Computed values

NiCoIr$_{10}$ [I4/mmm]
functional: PBEsol+SOC
mean density of states in a window of roughly ±0.4 eV centred on E$_{F}$: 1.115 states/eV per atom
maximum spin magnetic moment on a single atom: 1.385 μB
maximum absolute local orbital moment: 0.091 μB

CsCl-type PtSc
functional: DFT-PBEsol
mean density of states in a window of roughly ±0.4 eV centred on E$_{F}$: 0.642 states/eV per atom
Hill shear modulus: 44.58 GPa
VRH Young's modulus: 121.8 GPa
ω$_{max}$(Γ) of the simulation cell: 232.1 1/cm
Hill-averaged Poisson ratio: 0.366
aggregate compressional wave velocity V$_{P}$: 4.287 km/s

GaFeRh$_{2}$ [P4/mmm]
functional: DFT-HSE06
mean density of states in a window of roughly ±0.4 eV centred on E$_{F}$: 0.259 states/eV per atom
spin polarization near the Fermi level: -13.91 %
ω$_{max}$(Γ) of the simulation cell: 276.4 1/cm
maximum spin magnetic moment on a single atom: 3.670 μB

Mg3ZnZr4Bi4 [I4mm]
functional: DFT (LDA)
mean density of states in a window of roughly ±0.4 eV centred on E$_{F}$: 0.452 states/eV per atom

Sn$_{2}$Co [Fm$\bar{3}$m]
functional: DFT-r2SCAN
mean density of states in a window of roughly ±0.4 eV centred on E$_{F}$: 0.552 states/eV per atom
ω$_{max}$(Γ) of the simulation cell: 198.5 1/cm

In6Bi2SbTe2Se [Cm]
functional: DFT-PBEsol
mean density of states in a window of roughly ±0.4 eV centred on E$_{F}$: 0.395 states/eV per atom
ω$_{max}$(Γ) of the simulation cell: 139.9 1/cm

Pd$_{2}$TaHf$_{3}$Si$_{4}$ [Cm]
functional: BEEF-vdW
mean density of states in a window of roughly ±0.4 eV centred on E$_{F}$: 0.486 states/eV per atom
energy of mixing ΔE$_{mix}$ (reference states: Hf$_{2}$PdSi$_{2}$ and Ta$_{2}$PdSi$_{2}$, both in space group Immm): -5.474 meV per atom

ZnTi$_{2}$N [C2/m]
functional: DFT-r2SCAN
mean density of states in a window of roughly ±0.4 eV centred on E$_{F}$: 0.547 states/eV per atom

ordered Ba$_{0.5}$Sr$_{0.5}$MgSi$_{0.75}$Ge$_{0.25}$ [I4mm]
functional: DFT (LDA)
mean density of states in a window of roughly ±0.4 eV centred on E$_{F}$: 0.158 states/eV per atom

ordered SrAuP$_{0.5}$Sb$_{0.5}$ [Amm2]
functional: DFT-HSE06
mean density of states in a window of roughly ±0.4 eV centred on E$_{F}$: 0.103 states/eV per atom

Al$_{2}$Mn [P6/mmm]
functional: DFT-r2SCAN
remark: not the ground state
mean density of states in a window of roughly ±0.4 eV centred on E$_{F}$: 0.548 states/eV per atom
spin polarization near the Fermi level: -22.78 %
ω$_{max}$(Γ) of the simulation cell: 401.6 1/cm
maximum spin magnetic moment on a single atom: 3.526 μB

Ti$_{4}$HfSc [P$\bar{6}$]
functional: DFT-PBEsol
mean density of states in a window of roughly ±0.4 eV centred on E$_{F}$: 1.113 states/eV per atom
Hill shear modulus: 50.19 GPa
VRH Young's modulus: 129.5 GPa
ω$_{max}$(Γ) of the simulation cell: 261.7 1/cm
Hill-averaged Poisson ratio: 0.290
aggregate compressional wave velocity V$_{P}$: 5.225 km/s

Ga$_{3}$CoTi$_{2}$ [P4/mmm]
functional: SOGGA
mean density of states in a window of roughly ±0.4 eV centred on E$_{F}$: 0.726 states/eV per atom
spin polarization near the Fermi level: -4.60 %
maximum spin magnetic moment on a single atom: 0.372 μB

Sn$_{2}$NbSr$_{2}$BaO$_{9}$ [P3m1]
functional: DFT-HSE06
remark: doubtful: a missing or small moment may come from starting with too little spin, or none
mean density of states in a window of roughly ±0.4 eV centred on E$_{F}$: 0.148 states/eV per atom

AlNb$_{2}$C [Cm]
functional: DFT-r2SCAN
mean density of states in a window of roughly ±0.4 eV centred on E$_{F}$: 0.333 states/eV per atom
ω$_{max}$(Γ) of the simulation cell: 648.6 1/cm

TiPO4 [Cmcm]
functional: DFT (LDA)
remark: doubtful
mean density of states in a window of roughly ±0.4 eV centred on E$_{F}$: 0.356 states/eV per atom

Y$_{3}$MgO [Pm$\bar{3}$m]
functional: DFT-HSE06
mean density of states in a window of roughly ±0.4 eV centred on E$_{F}$: 0.450 states/eV per atom

VNb5N6 [R32]
functional: SCAN
mean density of states in a window of roughly ±0.4 eV centred on E$_{F}$: 0.151 states/eV per atom

W$_{5}$Ta [P$\bar{1}$]
functional: rVV10
mean density of states in a window of roughly ±0.4 eV centred on E$_{F}$: 0.383 states/eV per atom

Al$_{4}$Sc$_{3}$YGe$_{4}$ [Cm]
functional: DFT-HSE06
mean density of states in a window of roughly ±0.4 eV centred on E$_{F}$: 0.263 states/eV per atom

Cu$_{2}$V [Cmcm]
functional: HSEsol
mean density of states in a window of roughly ±0.4 eV centred on E$_{F}$: 0.422 states/eV per atom
ω$_{max}$(Γ) of the simulation cell: 310.1 1/cm

NdCdMg$_{2}$ [Fm$\bar{3}$m]
functional: DFT-PBEsol
mean density of states in a window of roughly ±0.4 eV centred on E$_{F}$: 1.838 states/eV per atom
spin polarization near the Fermi level: 79.15 %
maximum spin magnetic moment on a single atom: 3.419 μB
energy of mixing ΔE$_{mix}$ (reference states: Mg$_{3}$Nd and Cd$_{3}$Nd, both in space group Fm$\bar{3}$m): 2.225 meV per atom

Ti4MoNi [P4/mmm]
functional: vdW-DF-C09
mean density of states in a window of roughly ±0.4 eV centred on E$_{F}$: 1.388 states/eV per atom

PbMnSeTe [P4mm]
functional: rVV10+SOC
remark: not the ground state
mean density of states in a window of roughly ±0.4 eV centred on E$_{F}$: 0.248 states/eV per atom
maximum spin magnetic moment on a single atom: 4.294 μB
maximum absolute local orbital moment: 0.023 μB